{"compound": "LiSi11B6", "space_group": "Pmna", "method": "r2SCAN", "TD-DFT optical penetration depth δp at λ = 30.4 nm [nm]": 174.1, "TD-DFT optical penetration depth δp at λ = 58.4 nm [nm]": 37.5, "reflectivity at 30.4 nm (TDDFT) [%]": 0.25, "reflectivity at 58.4 nm (TDDFT) [%]": 7.1}
{"compound": "Al3BS6", "space_group": "P21", "method": "r2SCAN", "TD-DFT optical penetration depth δp at λ = 30.4 nm [nm]": 284.3, "TD-DFT optical penetration depth δp at λ = 58.4 nm [nm]": 17.4, "reflectivity at 30.4 nm (TDDFT) [%]": 0.30, "reflectivity at 58.4 nm (TDDFT) [%]": 13.6}
{"compound": "Re8RuOs", "space_group": "Pm", "method": "r2SCAN", "TD-DFT optical penetration depth δp at λ = 30.4 nm [nm]": 34.2, "TD-DFT optical penetration depth δp at λ = 58.4 nm [nm]": 3.9, "reflectivity at 30.4 nm (TDDFT) [%]": 0.36, "reflectivity at 58.4 nm (TDDFT) [%]": 48.0}
{"compound": "Sr2Ir2O7", "space_group": "Fd-3m", "method": "r2SCAN", "TD-DFT optical penetration depth δp at λ = 30.4 nm [nm]": 13.3, "TD-DFT optical penetration depth δp at λ = 58.4 nm [nm]": 9.3, "reflectivity at 30.4 nm (TDDFT) [%]": 2.03, "reflectivity at 58.4 nm (TDDFT) [%]": 5.6}
{"compound": "Co3Si8", "space_group": "Pm-3m", "method": "r2SCAN", "TD-DFT optical penetration depth δp at λ = 30.4 nm [nm]": 50.5, "TD-DFT optical penetration depth δp at λ = 58.4 nm [nm]": 20.4, "reflectivity at 30.4 nm (TDDFT) [%]": 0.39, "reflectivity at 58.4 nm (TDDFT) [%]": 16.0}
{"compound": "Pt2Cu5Ge", "space_group": "Pbam", "method": "r2SCAN", "TD-DFT optical penetration depth δp at λ = 30.4 nm [nm]": 13.4, "TD-DFT optical penetration depth δp at λ = 58.4 nm [nm]": 8.0, "reflectivity at 30.4 nm (TDDFT) [%]": 1.27, "reflectivity at 58.4 nm (TDDFT) [%]": 9.4}